formula & space group & system & functional & remark & result \\
\hline
C40 WSi$_2$ & - & - & HSE & - & calculated lowest direct band-gap energy E$_{dir}$ 1.137 eV \\
hexagonal Co3 Ga1 Nb1 Ta1 & P$\bar{6}$m2 & - & PET-OMat-S (machine-learned potential) & - & C$_{44}$ 61.55 GPa \\
monoclinic Mg1 O3 Zn2 & Cm & - & GGA-PBEsol & doubtful & direction-averaged hole mass m$_h$ (harmonic mean) 0.749 m0 \\
tetragonal Al8 Lu1 Mn4 & I4/mmm & at 8 GPa & GGA-PBE & - & V/N 14 A^3/atom \\
orthorhombic Ag1 As2 Ga2 & Cmmm & - & r²SCAN+rVV10 & doubtful: the k-mesh, or the interpolation on it, may be too coarse & DOS near E$_F$ (about ±0.2 eV) 0.394 states/eV per atom \\
SnSeTe & - & sheet, on the lattice of WSeTe & DFT-LDA & doubtful & DOS near E$_F$ (about ±0.2 eV) 0.529 states/eV per atom \\
tetragonal O6 Pb1 Sn1 Ti2 & P4/mmm & at the lattice parameters of PbSnZr$_2$O$_6$ & GGA-PBEsol & doubtful & m$_e$* 0.75 m0 \\
monoclinic As2 Ga6 P3 Sb1 & Cm & - & MACE-MPA-0+D3(BJ) (machine-learned potential) & - & compression modulus 74 GPa \\